Calculated properties

Q: What does r2SCAN meta-GGA give for the (001) surface of SrCa4O4(O2) [I4/mmm]?
A: The surface energy is 0.4 J/m2.

Q: What does r2SCAN meta-GGA give for the (110) surface of Mg27TeSe26 [F-43m]?
A: The surface energy is 0.5 J/m2.

Q: What does r2SCAN+rVV10 give for a (001)-oriented AsTeS<sub>2</sub> surface [P1]?
A: The surface energy is 0.2 J/m2.

Q: What does r2SCAN+rVV10 give for a (01-15)-oriented AgRhS<sub>2</sub> surface [R-3m]?
A: The surface energy is 0.9 J/m2.

Task: estimate the r2SCAN+rVV10 result for the (111) surface of Cs6Ga13Ge13As8 [F-43m].
Answer: surface energy 0.6 J/m2

Task: estimate the r2SCAN meta-GGA result for the (-111) surface of In7HfGe7BO28 [P1].
Answer: surface energy 1.1 J/m2

Task: estimate the r2SCAN meta-GGA result for a (0001)-oriented NaTh<sub>2</sub>S<sub>3</sub> surface [R-3m] (another cut).
Answer: surface energy 0.7 J/m2

Q: What does r2SCAN+rVV10 give for a (012)-oriented Ag<sub>2</sub>W<sub>5</sub>S<sub>12</sub> surface [P2] (remark: may be polar)?
A: The surface energy is 0.8 J/m2.

Task: estimate the DFT (PBEsol) result for a (001)-oriented Cr<sub>4</sub>ZrN<sub>5</sub> surface [I4/m].
Answer: surface energy 1.2 J/m2

Task: estimate the r2SCAN+rVV10 result for the (10-1) surface of Mg7MoInSn7Sb16 [P1].
Answer: surface energy 0.5 J/m2

Task: estimate the r2SCAN+rVV10 result for the (221) surface of Pt2ZnAl [P4/mmm].
Answer: surface energy 1.9 J/m2

Q: What does r2SCAN meta-GGA give for a (211)-oriented YFe<sub>4</sub>Pt<sub>2</sub> surface [P4<sub>2</sub>/mnm]?
A: The surface energy is 1.8 J/m2.

Q: What does r2SCAN meta-GGA give for a (112)-oriented BaCoGaGe<sub>2</sub> surface [I4mm]?
A: The surface energy is 0.8 J/m2.

Q: What does r2SCAN+rVV10 give for the (01-12) surface of Pt3CuAg2 [P-3m1]?
A: The surface energy is 1.8 J/m2.

Q: What does r2SCAN+U give for a (221)-oriented NiSO<sub>4</sub> surface [Cmcm]?
A: The surface energy is 0.8 J/m2.

Q: What does r2SCAN meta-GGA give for a (112)-oriented Hf<sub>3</sub>ZrO<sub>8</sub> surface [I-42m]?
A: The surface energy is 1.4 J/m2.